DFT results

DFT (PBEsol) run on TaZr2SiC4 (No. 156), (11-20)-oriented surface, 5.1 Å film (remark: doubtful: this method may have relaxed the cell to another structure than the given one) finished: density of states within about 0.2 eV of the Fermi level = 0.359 states/eV per atom
DFT (PBEsol) run on ScHf2Zr3N6 (C2/m), (010) surface, 9.6 Å film finished: density of states within about 0.2 eV of the Fermi level = 0.379 states/eV per atom